First-principles data

Formula, Case, Method, Remark, Quadrupole coupling C_Q of ¹⁷O [MHz]
amorphous InGaZnO4 of low density (5.53 g/cm³), "O atom (bonded to 1 Ga and 2 Zn; 2.64 Å from the defect) at an O vacancy (charge +2; the missing O was bonded to 1 In, 1 Ga and 2 Zn; nearest metals Ga at 2.4 Å, In at 2.5 Å, Zn at 2.5 Å, Zn at 2.8 Å and Ga at 3.2 Å)", LAK on r2SCAN geometries, such values missed their lab check; a learned potential made the glass, 4.83